DFT-HSE06 gives Cs3AgCl4 (I-43m, #217) a computed E_gap of 5.1 eV.
DFT-HSE06 predicts that AgVCl6 (Fddd) has a computed lowest direct bandgap of 1.62 eV.